Y2O3(111) (bixbyite, clean surface), surface Y atom (bonded to 5 O, and to S of the adsorbate; 0.9 Å below the adsorbate-free surface's top heavy atom; one of 3 alike) beside reacted EtSH (split into C2H5S (on Y) and H (on O)), coverage 0.52 per nm² | HSE06 ΔSCF on r2SCAN+rVV10 geometries (remark: its lab check passed, but had no case like this; other products may be lower; less sure for a transition metal in a compound) | yttrium 3d5/2 core-electron binding energy shift (ΔCEBE) from the same level in the substrate: 0.15 eV